Compound, System, Theory, Remark, "ΔE of reaction, isolated reactants to isolated products [eV]"
"threefold-coordinated Si atom with one dangling bond and three Si neighbours, near the interface between SiO2 and Si(001) (model no. 3)", "0.8 Å into the Si from interface 2, total charge 0, reaction: Si• + HF → Si-F + H", DFT-r2SCAN, one path at one site in one model; not checked against measurements, 0.35